First-principles data

- Hf3NbN4 [Pm-3m], S substituting for N (next to 6 Hf), 1 in 16: SevenNet-0 (machine-learned potential) energy of substitution 2.30 eV
- CoAg [R-3m], Ni substituting for Ag (Ni(Ag)), sublattice concentration 1/16: DFT (r2SCAN) (remark: doubtful: it includes the strain energy of another functional's geometry) energy of substitution -0.17 eV